HSE06-D3(BJ)//r2SCAN+rVV10 gives the reaction Hf* + 4 F* + HCOOH(g) → Hf vacancy + HfF3(HCOO)(g) + HF(g) at a top Hf atom (originally bonded to 5 F and 1 O) on a-HfO2 surface, F surface density 6.7 nm⁻² (surface area of 1.19 nm² per cell) (remark: r2SCAN+rVV10 missed its lab check on which materials etch; one patch of a glass that a learned potential made; the surface is metastable, as it has a lower form) an overall reaction energy per atom removed of 4.18 eV.
CCSD(T)//ωB97X-D3(BJ) gives gaseous Zr(OH)2 (name: dihydroxozirconium) (remark: not checked against measurements; a ground state's spin is unsure; not a one-electron transition, so may not be a spectrum's first strong band) a vertical IE of 6.50 eV.